DFT results

crystal & symmetry & theory & remark & result \\
\hline
GeO$_4$Zr & #115 & HSE06@PBE & - & calculated band gap 2.50 eV \\
AgAl & #187 & EAM (force field) & doubtful: it relaxed to a cell whose proportions differ from the given one's by over 8%; without LO-TO splitting & top optical phonon 247 cm-1 \\